DFT results

At the B3LYP-D4/C-PCM with 12 explicit outer waters level, aqueous [La(C2H4NO2)(OH)(H2O)6]⁺ (square antiprismatic, singlet, ligand bound by 1 carboxyl O; ligand, in any protonation state: glycinate) shows a mean La–O_carboxyl distance of 2.651 Å, a mean La–O(hydroxido) bond length of 2.479 Å, a d_avg(La–OH₂) of 2.662 Å, a number of H-bonds donated to outer-shell waters of 9 and a number of H-bonds accepted from outer-shell waters of 8.